Ti₂Al₄C₅ in R3̄m was studied in r2SCAN, where its resistivity times mean free path along worst axis equals 289 ×10⁻¹⁶ Ω m².
LaIr₂SnSb in P4/nmm was studied in r2SCAN, where its resistivity times mean free path along worst axis equals 87.7 ×10⁻¹⁶ Ω m².
Within r2SCAN, Zr2NbMoC4 in R3m is found to have a resistivity times mean free path along worst axis of 21.4 ×10⁻¹⁶ Ω m².
Within r2SCAN, CaSc₃Cu₈ in P3m1 is found to have a resistivity times mean free path along worst axis of 15.9 ×10⁻¹⁶ Ω m².
Au₂InGe in R3̄m was studied in r2SCAN, where its resistivity times mean free path along worst axis equals 9.22 ×10⁻¹⁶ Ω m².
Within r2SCAN, Pd₂Pt₄Bi in C2/m is found to have a resistivity times mean free path along worst axis of 17.1 ×10⁻¹⁶ Ω m².
Within r2SCAN, HfFeAs in Pnma is found to have a resistivity times mean free path along worst axis of 36.1 ×10⁻¹⁶ Ω m².
Pt3B in P2221 was studied in r2SCAN, where its resistivity times mean free path along worst axis equals 18.0 ×10⁻¹⁶ Ω m².
BaPtIn₂ in Cmcm was studied in r2SCAN, where its resistivity times mean free path along worst axis equals 23.7 ×10⁻¹⁶ Ω m².
Co4As3S5 in R3 was studied in r2SCAN, where its resistivity times mean free path along worst axis equals 67.0 ×10⁻¹⁶ Ω m² and its spin polarisation of current equals 100 %.
Within r2SCAN, Sr₂Cu₅Si₃ in Ibam is found to have a resistivity times mean free path along worst axis of 24.6 ×10⁻¹⁶ Ω m².
Hf₃CoBi in P2₁/m was studied in r2SCAN, where its resistivity times mean free path along worst axis equals 41.8 ×10⁻¹⁶ Ω m².